Computed values

| formula | space group | case | theory | remark | result | experiment |
|---|---|---|---|---|---|---|
| MoPt2-type WPt2 | - | -2.25% uniaxial strain along [100] | PBEsol | - | near-Fermi-level density of states (DOS, window half-width ≈ 0.2 eV) 0.538 states/eV per atom; ⟨v_F⟩ 5.908 10⁵ m/s; uniaxial stress (+ tensile, − compressive) -11.01 GPa | - |
| fluorite-type AuIn2 | - | -1.6% uniaxial strain along [111] | r2SCAN+SOC | - | near-Fermi-level density of states (DOS, window half-width ≈ 0.2 eV) 0.324 states/eV per atom; ⟨v_F⟩ 11.51 10⁵ m/s; strain-induced change in total energy 0.715 meV atom⁻¹; uniaxial stress (+ tensile, − compressive) -0.933 GPa | - |
| CrMn2Ni | Fm-3m, no. 225 | +3.6% biaxial strain in the (001) plane | PBEsol | doubtful | near-Fermi-level density of states (DOS, window half-width ≈ 0.2 eV) 1.078 states/eV per atom; ⟨v_F⟩ 2.162 10⁵ m/s; spin polarisation near the Fermi level -52.37 %; maximum atom-resolved spin moment 2.555 Bohr magnetons; strain-induced change in total energy 14.52 meV atom⁻¹; average in-plane stress (tensile positive) 6.496 GPa | - |
| Ti2CuGe | P4/mmm, no. 123 | +0.5% biaxial strain in the (001) plane | r2SCAN+rVV10+SOC | - | near-Fermi-level density of states (DOS, window half-width ≈ 0.2 eV) 0.919 states/eV per atom; ⟨v_F⟩ 2.657 10⁵ m/s; strain-induced change in total energy 0.335 meV atom⁻¹; average in-plane stress (tensile positive) 0.619 GPa | - |
| RuIr5 | Cmmm | +2% biaxial strain in the (001) plane | LDA | - | near-Fermi-level density of states (DOS, window half-width ≈ 0.2 eV) 0.920 states/eV per atom | - |
| Ge | - | - | PBEsol | - | near-Fermi-level density of states (DOS, window half-width ≈ 0.2 eV) 0.019 states/eV per atom | - |
| ZrN | P-62m, no. 189 | - | LDA | - | near-Fermi-level density of states (DOS, window half-width ≈ 0.2 eV) 0.663 states/eV per atom | - |
| La3Ag | P4/mmm, no. 123 | - | PBEsol | - | near-Fermi-level density of states (DOS, window half-width ≈ 0.2 eV) 1.281 states/eV per atom; ⟨v_F⟩ 3.250 10⁵ m/s; G_H 17.87 GPa; E_VRH 45.66 GPa; elastic constant C11 56.02 GPa; elastic constant C12 20.54 GPa | - |
| FeV | Pm-3m, no. 221 | -3% biaxial strain in the (001) plane | HLE17 | doubtful | near-Fermi-level density of states (DOS, window half-width ≈ 0.2 eV) 1.077 states/eV per atom; ⟨v_F⟩ 3.984 10⁵ m/s; maximum atom-resolved spin moment 2.430 Bohr magnetons | unstrained FeV (Pm-3m): ordered moment = 0.9 μB (for Fe, ordered alloy, sublattice average, slight atomic disorder, neutron diffraction) |
| MgCuIn | I4mm | - | HSE06 | - | near-Fermi-level density of states (DOS, window half-width ≈ 0.2 eV) 0.202 states/eV per atom | - |
| CaPtGa | P63/mmc | - | MS2 | - | near-Fermi-level density of states (DOS, window half-width ≈ 0.2 eV) 0.605 states/eV per atom | - |
| NiAl4 | I4/mmm | - | LDA | - | near-Fermi-level density of states (DOS, window half-width ≈ 0.2 eV) 0.326 states/eV per atom | - |